First-principles data

PBE0-D3(BJ) on r2SCAN+rVV10 geometries predicts that one H2O molecule in In2O3 with an amorphous structure (lowest-energy interstitial site of one cell, centre 2.03 Å from the nearest pristine host atom, shortest contact with the host H···O 1.31 Å) (remark: not checked against measurements; a learned potential made the glass; bonds of the glass change; for the intact gas, which may also react with the glass; the energy may include a settling of the glass) has a solution energy (relative to the free gas, negative if bound) of -0.09 eV. DFT-r2SCAN gives an O atom (bonded to 1 Ga and 2 Zn; 3.64 Å from the defect) at interstitial H (charge +1; as a hydroxyl; nearest metals Zn at 2.3 Å, Zn at 2.4 Å, Zn at 2.4 Å, Ga at 2.6 Å and Zn at 3.1 Å) in amorphous gallium zinc oxide with an atomic Ga:Zn ratio of 1:5 (remark: such values missed their lab check; a learned potential made the glass; includes a lasting rearrangement of the glass) a C_Q (e²qQ/h) of ¹⁷O of 4.68 MHz and a ηQ of 0.53. r2SCAN-D4//ωB97X-D3(BJ) predicts that the product complex of the gas-phase protolysis Rh(EtCp)(chd) + HI → Rh(chd)I + EtCpH (singlet; EtCpH: 1-ethylcyclopentadiene, chd: 1,3-cyclohexadiene) (remark: not checked against measurements) has a ΔH_298 with respect to the isolated reactants of -58.1 kJ mol⁻¹. DFT-r2SCAN predicts that Zn-doped Σ3 (112)[1-10] symmetric tilt grain boundary of fcc Rh (areal solute density 1/0.71 nm⁻²) (remark: this method missed its lab check) has a ΔE_seg for the most stable segregation site, bulk Rh substitutional reference (negative = attractive) of -0.11 eV. transition-state theory with Eckart tunneling on PW6B95-D3(BJ)//ωB97X-D3(BJ) predicts that the protonolysis reaction WH3Cl3(g) + H2(g) → WH4Cl2(g) + HCl(g) (remark: the same calculation in ωB97M-V missed its lab check on rates; a lower saddle may exist) has a log₁₀[k∞(100 °C)/(cm³ molec⁻¹ s⁻¹)] of -29.7, a log₁₀[k∞(200 °C)/(cm³ molec⁻¹ s⁻¹)] of -25.9, a log₁₀[k∞(300 °C)/(cm³ molec⁻¹ s⁻¹)] of -23.4 and a log₁₀[k∞(400 °C)/(cm³ molec⁻¹ s⁻¹)] of -21.6. harmonic transition-state theory on r2SCAN+rVV10//rev-vdW-DF2 gives the reaction ZrF3* → ZrF2* + F* on Al-terminated D023-ZrAl3(110) (remark: the same calculation in rev-vdW-DF2 missed its lab check on barriers) a log10(k1/s⁻¹), forward step, T = 200 °C of 4.6, a log10(k1/s⁻¹), forward step, T = 300 °C of 6.1, a log10(k1/s⁻¹), forward step, T = 400 °C of 7.1 and a log10 of the reverse rate constant in s⁻¹ at 300 °C, per site at unit coverages of 5.8. DFT-PBEsol gives the band of the Si-O stretch of OH bonded to Si (mixed with the motion of the slab's own bonds; the lower in wavenumber of 2 such; 2 modes per cell) at the reacting site after the step O-H* + SiMe3(OMe) → O-SiMe2(OMe)* + CH4 on α-cristobalite SiO2(101) with 4.9 single silanols per nm² (1.6 nm² cell) (remark: the product may have lower forms) a mean bond length ⟨r⟩ of the stretching bonds of 1.631 Å. LDA + Kubo-Greenwood on PBEsol geometries predicts that randomly placed interstitial O atoms in Ni3Al (space group Pm-3m) (2.9 per 100 host sites, ferromagnetic initial configuration, static lattice, directionally averaged) (remark: not checked against measurements; any ferromagnetism of this host is weak, and may not be real) has a residual electrical resistivity of the up-spin subband alone (initial moments taken as spin up) of 180 μΩ·cm and a spin-down residual resistivity (spin antiparallel to the initial moments) of 140 μΩ·cm. BEEF-vdW on rev-vdW-DF2 geometries predicts that an ordered monolayer of the thiol C8H18S (R-SH → RS* + ½ H2, R = octyl) on clean Cu(110) (surface density 3.72 molecules per nm², 1 in each cell) (remark: not checked against measurements) has a work function of the bare surface of 4.66 eV. DFT-HSE06 gives interstitial O near the interface of orthorhombic Hf0.5Zr0.5O2(100) on amorphous Al2O3 (0.6 Å into the orthorhombic Hf0.5Zr0.5O2 from interface 1, bonded to 1 Hf + 1 O + 1 Zr at charge 0, bonded to 2 Al + 1 Hf + 1 Zr at charge -2) (remark: one site in one model; the defect moves or rebonds away from this site; its depth differs with its charge; this method missed its lab check) a thermodynamic transition level (0/-2) with respect to the valence band maximum of orthorhombic Hf0.5Zr0.5O2 of 2.53 eV, a thermodynamic (0/-2) charge-state transition level below the CB minimum of orthorhombic-phase Hf0.5Zr0.5O2 of 3.04 eV, a (0/-2) charge transition level above the a-Al2O3 VBM of 2.21 eV and an E_CBM(a-Al2O3) − ε(0/-2) of 3.23 eV. r2SCAN+rVV10//rev-vdW-DF2 gives the splitting of surface-bound Si3H8 into adsorbed SiH3SiHSiH3 and one hydrogen adatom on the silicon-terminated (110) face of Mo3Si precovered with 8.9 chlorine atoms per square nanometer (slab area 1.35 × 10⁻¹⁴ cm² per cell) (remark: the same calculation in rev-vdW-DF2 missed its lab check on clean surfaces' barriers; the layer rearranges into a higher form than its reference, and a lower one may exist; the saddle has no imaginary mode on a rigid slab; the barrier may be too low, as DFT didn't follow the whole path; the saddle is mainly another motion than the bond's breaking) an activation barrier for the back reaction starting from separately adsorbed products of 2.09 eV. RPBE predicts that Pd_6 cluster on the clean distorted cubic TaN(100) surface (minimum-energy configuration found, non-reacted with the surface) (remark: the same calculation in r2SCAN+rVV10 missed its lab check; rests on an intact structure that is metastable against reacting with the surface; a soft, vacancy-free slab, unlike the real crystal) has an island binding energy per atom with respect to well-separated adatoms (> 0 if bound) of 0.54 eV, a single-atom removal energy, referenced to an isolated adatom on the surface of 0.73 eV, an average energy per atom needed to remove all atoms of the cluster from the surface to vacuum as free atoms of 2.94 eV, an energy required to break up into separate 4- and 2-atom clusters on the surface of 1.61 eV and an energy required to break up into separate 3- and 3-atom clusters on the surface of 1.78 eV. r2SCAN+rVV10//rev-vdW-DF2 predicts that the reaction Ni(iPr-amd)2* → Ni(CH3CH(CH2)NC(CH3)NCH(CH3)CH3)(iPr-amd)* + H* on Al/Ni-terminated NiAl(110) precovered with 3.0 C2H5 per nm² (1.64 nm² cell, iPr-amd: N,N'-diisopropylacetamidinate) (remark: the same calculation in rev-vdW-DF2 missed its lab check on clean surfaces' barriers; the surface itself rearranges; any barrier to entering the layer is left out) has a transition-state level on the energy profile, with the gas-phase reactant as zero of 0.14 eV. PBEsol on HSE06 geometries predicts that Sc on Al's site next to interstitial N in wurtzite AlN (space group P63mc) (charge +1, spin 1, about Cs symmetry, nucleus: N with 1 N at 1.26 Å, 1 Al at 1.83 Å and 1 Sc at 2.14 Å, part of the defect and with the most spin) has an isotropic hyperfine parameter A_iso of ¹⁴N of 6.65 MHz, a ¹⁴N anisotropic hyperfine constant b (A∥ = a + 2b) of -11.4 MHz, a ¹⁴N quadrupole coupling constant e²qQ/h of -0.71 MHz and a net spin within the atom's Voronoi cell of 0.837 electrons. LAK on r2SCAN geometries predicts that an In atom (bonded to 5 O at 2.10 to 2.30 Å) in amorphous In-Zn oxide (In:Zn = 1:1) (defect-free, quenched sample 7) (remark: such values missed their lab check, which had only other elements; a learned potential made the glass; the sign means little, as η is near 1) has a C_Q (e²qQ/h) of ¹¹⁵In of 173 MHz. rev-vdW-DF2 gives an ordered monolayer of the sulfonic acid C18H38O3S (R-SO3H → RSO3* + ½ H2, R = octadecyl) on bare Ir(111) (3.93 molecules per nm², 1 per cell) a total number of gauche linkages in the tails of 0 per cell, an average number of bonds formed with the substrate of 2 per molecule and an average distance from the adsorbate's O to the surface Ir atoms it is bonded to of 2.13 Å. DFT-HSE06 predicts that a pair made of Ca at the Zr position and Ta at the Zr position (CaZr–TaZr) in monoclinic ZrO2 (charge -2, spin 1/2, about C1 symmetry, nucleus: Zr with 7 O at 2.06 to 2.27 Å, 3.43 Å from the atom with the most spin) (remark: hardly checked against measurements for such a metal; the isotropic part is numerically unsure by about 3 MHz; the isotropic part lacks core polarization) has an isotropic component of the ⁹¹Zr hyperfine tensor of -10.6 MHz. DFT-HSE06 gives a pair made of As at the Si position and the Si vacancy (AsSi–VSi) in 4H-SiC (most stable configuration of each charge state) (remark: the spin is unsure; not checked against measurements) a relaxation volume at charge -1, Fermi level at the top of the valence band of 4.9 Å^3, a relaxation volume ΔV_rel of the -1 charge state, Fermi energy at the conduction band edge of 4.5 Å^3, a biaxial strain coefficient of the formation energy ((001) plane, tensile strain positive) in charge state -1, Fermi energy at the valence-band maximum of -82 meV/%, a strain derivative of the defect formation energy for uniaxial stress along [100] (tensile strain positive), charge state -1, EF at the VBM, minimum over defect orientations of -39 meV/% and a maximum strain derivative of the defect formation energy over orientations, uniaxial tension along [100], charge state -1, Fermi level at the VBM of -24 meV/%. PBEsol on HSE06 geometries gives a Ge dangling bond (backed by two Ge and one Si) (charge 0; spin moment 1 μB; 0.5 Å into the Si0.25Ge0.75 from the interface; nearest its centre are Ge at 0.0 Å, Si at 2.5 Å and Ge at 2.5 Å) in a stack of SiO2 on relaxed Si0.25Ge0.75(001) (remark: atoms' shifts narrowly missed their lab check; one small model of the interface; the alloy is an ordered stand-in) a defect-induced initial-state O 1s CLS of a single atom at 4.1 Å from the centre of the defect of -0.01 eV, a defect-induced initial-state Si 2p CLS of a single atom at 4.2 Å from the centre of the defect of 0.00 eV and a defect-induced initial-state Si 2p CLS of a single atom at 4.3 Å from the centre of the defect of -0.01 eV. harmonic transition-state theory on RPBE//rev-vdW-DF2 gives CH3CH2I* → CH3CHI* + H* on Ru(0001) with 1.3 2,4-dimethylpentadienyl ligands per nm² preadsorbed (1.59 nm² cell, dmpd: 2,4-dimethylpentadienyl) (remark: any barrier to entering the layer is left out; only an estimate, as no saddle converged; further bonds break past the saddle) a log10(reaction probability per collision from the gas) at 300 °C, site blocking by the layer ignored of -10.9. r2SCAN+rVV10 on rev-vdW-DF2 geometries gives an ordered monolayer of the sulfonic acid C6H6O3S (R-SO3H → RSO3* + ½ H2, R = phenyl) on clean Al(111) (surface density 4.15 molecules per nm², 2 in each cell) (remark: this kind of calculation missed its lab check; such changes were mostly too negative; a thicker slab binds a little more weakly) a ΔΦ of -1.85 eV. HISS predicts that an O-vacancy–2H complex near the interface of an orthorhombic HfO2(100) layer on amorphous SiO2 (d = 0.3 Å from interface 1, in the o-HfO2 region) (remark: one site in one model; not checked against measurements) has an energy required to remove 2 H as free atoms, with the charge staying at 0 of 5.11 eV and a binding energy (positive if bound) relative to 2 free H atoms (Fermi level at the CBM of orthorhombic HfO2) of 2.90 eV. LAK on r2SCAN geometries predicts that a Ga atom (bonded to 5 O; to 4 O without the defect; 2.75 Å from the defect) at interstitial H (charge -1; as a hydroxyl; nearest metals Ga at 2.6 Å, Ga at 2.7 Å, Ga at 2.8 Å, Ga at 2.9 Å and Ga at 3.0 Å) in amorphous indium gallium oxide with an atomic In:Ga ratio of 1:5 (remark: such values missed their lab check; a learned potential made the glass; metals trap two of the electrons, and in HSE06 such forms are almost never as stable as charge +1; includes a lasting rearrangement of the glass) has a gallium-71 quadrupolar coupling C_Q of -21.6 MHz. RPBE on r2SCAN geometries predicts that Pd diffusion via vacancies in Ta2C (space group P-3m1) (on the Ta sublattice, in a pair with one Ta vacancy) (remark: not checked against measurements; activation energies built on it missed their lab check) has a barrier to migration parallel to the (001) plane of 3.15 eV, an upper bound on the migration barrier for three-dimensional diffusion of 4.65 eV and a highest transition-state energy among the impurity hops, referenced to the ground-state impurity–vacancy complex of 2.38 eV.